Calculated properties

Sr4AuGa(101) (space group P4/mmm), film thickness 11.1 Å; DFT-PBEsol; workfunction 2.6 eV
SrPdIn(10-10) (space group P-62m), film thickness 13.0 Å; GAM; workfunction 2.7 eV
CoPt2Cu(11-20) (space group R3m), film thickness 4.0 Å; hybrid DFT (HSE06); workfunction 4.6 eV
YAuCuSi2(100) (space group I-4m2), film thickness 10.1 Å; hybrid DFT (HSE06); workfunction 4.2 eV
CuBiS2(100) (space group Fdd2), film thickness 5.7 Å; DFT (LDA); workfunction 5.3 eV
Ag7Zn2Ga2(010) (space group Imm2), film thickness 17.6 Å; DFT (r2SCAN); workfunction 4.3 eV
Sr2Mg6Sn3(10-10) (space group P-62m), film thickness 14.9 Å; vdW-DF2; workfunction 3.6 eV
Sr2Pd2Ga(100) (space group Immm), film thickness 6.5 Å; DFT (LDA); workfunction 2.5 eV